Q: What does HSE06 ΔSCF on r²SCAN+rVV10 geometries give for a Cl atom (bonded to 2 Zr of the surface) of reacted SiMe2Cl2 (split into C2H6ClSi (on O and Zr) and Cl (on Zr)) on clean monoclinic ZrO$_{2}$(-111) surface (areal coverage of 0.75 per square nanometer) (remark: its lab check passed, but had no case like this; other products may be lower)?
A: The Cl 2p3/2 core ionization energy (relative to the vacuum level of the surface with no adsorbate, calibrated using one experimental peak) is 203.37 eV.

Task: estimate the DFT-r2SCAN result for InSb (F-43m) (under (111)[1-10] shear, all other stress components relaxed).
Answer: shear stress based on instantaneous area at a shear strain γ of 21% 2.96 GPa, shear stress based on instantaneous area at a shear strain γ of 24.5% 3.15 GPa, shear stress based on instantaneous area at a shear strain γ of 28% 3.24 GPa, shear stress based on instantaneous area at a shear strain γ of 31.5% 3.22 GPa and shear stress based on instantaneous area at a shear strain γ of 35% 3.04 GPa

Q: What does PBEsol on HSE06 geometries give for the H interstitial neighboring a Zr dopant on a Hf site in monoclinic HfO$_{2}$ (P2$_{1}$/c) (charge 0, spin 1/2, about C1 symmetry, nucleus: O with 3 Hf at 2.13 to 2.26 Å and 1 Zr at 2.17 Å, 2.17 Å from the atom with the most spin) (remark: this charge is never the stable one)?
A: The isotropic part of the ¹⁷O hyperfine tensor is 1.51 MHz, the axial component of the ¹⁷O hyperfine tensor, (A∥ − A$_{iso}$)/2 is -6.22 MHz and the Voronoi atomic spin population ρ is 0.073 electrons.

Task: estimate the RPBE on rescaled rev-vdW-DF2 geometries result for Pd in place of one Cu atom 1.8 Å below the Cu(100) surface (remark: the same calculation in rev-vdW-DF2 missed its lab check on pure metals).
Answer: Pd-for-Cu substitution energy vs. solid palladium and copper -0.37 eV and segregation energy relative to the equivalent site 5.4 Å below the surface (negative if this site is favored) 0.04 eV